Simulation summary

Crystal, Space group, Method, Directionally averaged Drude plasma energy [eV]
orthorhombic Ca₄IrN₃, "Amm2, no. 38", "r2SCAN+rVV10, from the Fermi surface", 3.38
tetragonal BaIr₂B₂, "I4/mmm, no. 139", "r2SCAN, from the Fermi surface", 3.23
hexagonal BaTl₃, "P6₃/mmc, no. 194", "r2SCAN+rVV10, from the Fermi surface", 3.93
hexagonal Fe₃Sn, -, "r2SCAN, from the Fermi surface", 5.14
tetragonal CaRe₂Si₂, "I4/mmm, no. 139", "PBEsol, from the Fermi surface", 4.24
Ca2Ga2Te, R-3m, "r2SCAN, from the Fermi surface", 2.40
rhombohedral Sr₃Hg₆Cd₅Te₂, "R-3m, no. 166", "r2SCAN+rVV10, from the Fermi surface", 3.98
cubic Th₃Cd₂C, "P4₁32, no. 213", "r2SCAN, from the Fermi surface", 1.36
tetragonal Ta₄NiSi, "P4/mcc, no. 124", "r2SCAN, from the Fermi surface", 2.49
PrPt4B, P6/mmm, "r2SCAN+rVV10, from the Fermi surface", 3.93
tetragonal RuCuBe₂, "P4/mmm, no. 123", "r2SCAN, from the Fermi surface", 5.89
tetragonal MgHfBi, "I4/mmm, no. 139", "r2SCAN, from the Fermi surface", 4.46
tetragonal V₆CoGa₄, "P4/mmm, no. 123", "r2SCAN, from the Fermi surface", 3.36
rhombohedral LiLaI₂, "R-3m, no. 166", "r2SCAN+rVV10, from the Fermi surface", 2.42
trigonal WMnP₂, "P-3m1, no. 164", "r2SCAN, from the Fermi surface", 3.59
hexagonal LaZnPb, "P6₃/mmc, no. 194", "r2SCAN, from the Fermi surface", 1.04
tetragonal K₂TlPb, "I-42m, no. 121", "r2SCAN+rVV10, from the Fermi surface", 3.12
YRuSi, Pnma, "r2SCAN, from the Fermi surface", 2.94
trigonal Ti₆Ru₇Sb₃, "P3m1, no. 156", "r2SCAN, from the Fermi surface", 1.14
orthorhombic BaGe₄Si₂, "Cmcm, no. 63", "r2SCAN+rVV10, from the Fermi surface", 4.65
tetragonal ZrMo₂C, "I4/mmm, no. 139", "r2SCAN, from the Fermi surface", 4.07
hexagonal Rh₃InPb₂, "P6₃/mmc, no. 194", "r2SCAN+rVV10, from the Fermi surface", 3.96
orthorhombic Hf₃Ni₃Ga, "Cmcm, no. 63", "r2SCAN+rVV10, from the Fermi surface", 3.54
monoclinic La₄Y₂B₂N₇, "C2/m, no. 12", "r2SCAN+rVV10, from the Fermi surface", 1.65